First-principles data

## vapor-phase Sb(CF3)2 splitting into neutral Sb(CF3) and CF3 fragments
CCSD(T)//ωB97X-D3(BJ) results
remark: not checked against measurements
BDE(0 K): 2.12 eV

## vapor-phase Ru(CO)3(NH3) splitting into neutral Ru(CO)2(NH3) and CO fragments
CCSD(T)//ωB97X-D3(BJ) results
remark: not checked against measurements; some of this molecule's thresholds have a large triples correction
BDE(0 K): 1.58 eV

## gas-phase dissociation BPhCl2 → BPhCl + Cl
r2SCAN-D4//ωB97X-D3(BJ) results
remark: not checked against measurements
BDE(0 K): 5.10 eV

## gas-phase dissociation MoO2(NH2)(iPr-amd) → MoO(NH2)(iPr-amd) + O, iPr-amd: N,N'-diisopropylacetamidinato
ωB97M-V//ωB97X-D3(BJ) results
remark: not checked against measurements
BDE(0 K): 5.45 eV

## gas-phase dissociation Hf(NMe2)3(OSiH3) → Hf(NMe2)2(OSiH3) + NMe2
PBE0-D3(BJ)//ωB97X-D3(BJ) results
remark: not checked against measurements
BDE(0 K): 3.94 eV

## the gas-phase dissociation Sb(SMe)3 → Sb(SMe)2 + SMe
PBE0-D3(BJ)//ωB97X-D3(BJ) results
remark: not checked against measurements
BDE(0 K): 2.43 eV

## the gas-phase dissociation CoCp(SMe2) → CoCp + Me2S
B2GP-PLYP-D3(BJ)//ωB97X-D3(BJ) results
remark: not checked against measurements
BDE(0 K): 1.53 eV

## the gas-phase dissociation AlMe2(hmds) → AlMe2 + hmds, hmds: bis(trimethylsilyl)amido
ωB97M-V//ωB97X-D3(BJ) results
remark: not checked against measurements
BDE(0 K): 4.97 eV